DFT results

| Formula | Case | Theory | Remark | Result |
|---|---|---|---|---|
| H-terminated GaN(0001)-(2×2) with N adatoms | reaction In(CH3)3(g) + H* → In(CH3)2* + CH4(g) (exchange with a surface group; the molecule's C atom bonds to the surface group's H atom, and the rest of the molecule stays on the surface) at a surface N adatom, A = 1.05 nm² per surface cell | transition-state theory on ωB97M-V//r²SCAN+rVV10 | not checked against measurements | log10 of the rate of crossing the barrier in s⁻¹ (from the gas at 1 Torr, per free site, 700 °C) -2.3; log10 of the rate of crossing the barrier in s⁻¹ (from the gas at 1 Torr, per free site, 900 °C) -1.7; log10 of the rate of crossing the barrier in s⁻¹ (from the gas at 1 Torr, per free site, 1100 °C) -1.2; log10 of the rate constant of crossing the barrier in s⁻¹ (from the adsorbed state, 700 °C) 4.7; log10 of the rate constant of crossing the barrier in s⁻¹ (from the adsorbed state, 900 °C) 6.0; log10 of the rate constant of crossing the barrier in s⁻¹ (from the adsorbed state, 1100 °C) 6.9 |
| hexagonal GaN (layered, basal planes fixed flat) with 6.25% Zn cation-site occupancy and a compensating N-site vacancy fraction of 2.08% | zero stress, one Ga₄₅Zn₃N₄₇ special quasirandom structure (SQS) | LDA | not checked against measurements | energy relative to the wurtzite phase 439.2 meV per formula unit |
| Si-I | substitutional Pb | DD-RSH-CAM | - | distance from the Pb atom to its nearest neighbour, Si (charge 0) 2.55 Å; displacement of the Pb atom from the lattice site (charge 0) 0.04 Å |
| SiGe:Al (F-43m, [Al] = 1.5×10²¹ cm⁻³, 6.25% of the Si sublattice) | neutral dopants arranged periodically in an ordered alloy, cell fixed to the undoped r2SCAN cell | r2SCAN | not checked against measurements | change from spin-orbit coupling in the Fermi level's depth in the band (undoped host with as many holes in rigid bands) 0.056 eV |
| gaseous PH2Cl | - | PBE0-D3(BJ) | - | P-H distance (centre to ligand) 1.421 Å; P-Cl distance (centre to ligand) 2.064 Å; intrinsic atomic orbital charge on the central P 0.27 e; Bader charge on the central P 1.59 e |
| Ru(TMM)(CO)₃/HI thermal ALD of Ru on Ru(0001) with an added H₂ step after each HI pulse | doses: 10 Pa for 2 s then 100 Pa for 10 s then 100 Pa for 10 s, with 5 s purges, tmm: trimethylenemethane | a mean-field microkinetic model on rev-vdW-DF2 (worse than guessing on published processes) | this model missed its lab check; the model has no sink for the precursor's carbon, so any that stays limits growth; by-products leave only because the model's crowding weakens their binding; self-limited growth, with solid C favoured; the precursor alone deposits more if its residues can form a compound | net Ru growth per cycle (400 °C) 3.4 atoms/nm² |
| gaseous OsBr2⁻ | quartet, anion of: osmium dibromide | ωB97X-D3(BJ) | - | zero-point energy 0.037 eV |
| Cu(iPr-amd) adsorbed on Cu(111) | iPr-amd: N,N'-diisopropylacetamidinate | detailed balance with unit sticking on r²SCAN+rVV10//rev-vdW-DF2 | the same calculation in rev-vdW-DF2 missed its lab check on binding energies | log10 of the desorption rate constant in s⁻¹ (200 °C) -17.8; log10 of the desorption rate constant in s⁻¹ (300 °C) -11.3; log10 of the desorption rate constant in s⁻¹ (400 °C) -6.8 |
| reaction AsH₂(OH)(g) + e⁻ → AsH₂⁺(g) + OH(g) + 2e⁻ | - | r²SCAN-D4//ωB97X-D3(BJ) | not checked against measurements | thermochemical threshold energy at 0 K 12.79 eV |
| an extra H atom in amorphous Ti42Si8N50 | in one cell, at the most stable site, with nearby atoms Ti 1.91, Ti 1.94, Ti 2.16 Å away, without zero-point energy | r2SCAN | not checked against measurements; a learned potential made the glass | solution energy at the most stable site (per atom, from H2 gas) -0.77 eV |
| amorphous Al₂O₃ surface bearing 7.2 OH groups per nm² | reaction O-H* + Hf(NMe2)4 → O-Hf(NMe2)3* + HNMe2 (Hf(NMe2)4 = tetrakis(dimethylamido)hafnium) at a full inhibitor layer of bis(dimethylamino)dimethylsilane (bound by SiMe2(NMe2)2 + H* → SiC4H12N* + C2H7N; 1.8 per nm²), A = 1.11 nm² per cell | rev-vdW-DF2//r²SCAN+rVV10 | not checked against measurements; one patch of a glass that a learned potential made; the slab has a lower form; the top may be a constrained point on the way into the layer | transition-state energy (relative to the separated reactants) 0.00 eV; activation barrier (from the adsorbed state) 0.55 eV |
| transfer of one chlorine atom from adsorbed Al(N(CH₃)₂)Cl₂ to the Al/Ir-terminated IrAl(110) surface leaving adsorbed Al(N(CH₃)₂)Cl | - | harmonic transition-state theory on rev-vdW-DF2 | this method missed its lab check on barriers | log10 of the forward rate constant in s⁻¹ (200 °C) 10.0; log10 of the forward rate constant in s⁻¹ (300 °C) 10.5; log10 of the forward rate constant in s⁻¹ (400 °C) 10.9; log10 of the backward rate constant in s⁻¹ (300 °C, per site at unit coverages) 9.8; log10 of the reaction probability per collision from the gas (300 °C) 0.0 |